| formula | space group | system | method | result |
|---|---|---|---|---|
| ZnN$_6$ | No. 5 | - | HSE06 | unit-cell parameter a 11.17 Å; b-axis length 5.782 Å; cell length c 7.276 Å |
| La$_2$Cs$_2$SSe$_3$ | No. 156 | arsenic substitutional on selenium (site 2 of 3), 16.7% As substitution | HSE06 | calculated widest band gap in the vicinity of the Fermi level 1.009 eV; calculated electronic gap between occupied and empty levels 0.000 eV; total magnetic moment per cell 1 μ_B; highest spin magnetic moment among all atomic sites 0.407 μ_B |